Crystal	Space group	Functional	Bulk modulus B$_{0}$ [GPa]
TiSi$_{3}$C$_{4}$	R3m, No. 160	DFT-PBEsol	205
Al$_{2}$Pt$_{2}$LaSc	P$\bar{3}$m1, No. 164	SevenNet-l3i5 (machine-learned potential)	92
RhTa$_{5}$	Cmmm, No. 65	DFT-PBEsol	226
CsK2Au3Bi2	R-3m	DFT-PBEsol	21
HgSrSi	P6$_{3}$/mmc, No. 194	DFT-HSE06	50
InSc$_{2}$Ag$_{3}$Se$_{6}$	C2/m, No. 12	PET-OMat-S (machine-learned potential)	45
CaBa$_{3}$S$_{4}$	Cmmm, No. 65	DFT-PBEsol	49
Hg$_{2}$Mg$_{2}$Te$_{3}$Se	Fmm2, No. 42	PET-MAD-S 1.6 (machine-learned potential)	40
Pt$_{4}$MoV	Pmmm, No. 47	DFT-PBEsol	292
ZnAuPtTi	I$\bar{4}$m2, No. 119	DFT-PBEsol	180
BiBaAsO$_{6}$	P312, No. 149	DFT-PBEsol	91
LuYBa$_{2}$O$_{5}$	P1, No. 1	MACE-MPA-0 (machine-learned potential)	89
Zr$_{2}$Sc$_{2}$Si$_{3}$GeAs$_{4}$	Fmm2, No. 42	DFT-PBEsol	109
Sn$_{4}$Te$_{5}$	I4/m, No. 87	MACE-MPA-0 (machine-learned potential)	27
Al$_{3}$Co$_{2}$Ir	Cmmm, No. 65	PET-OMat-S (machine-learned potential)	189
MnIrTe	F-43m	DFT-PBEsol	145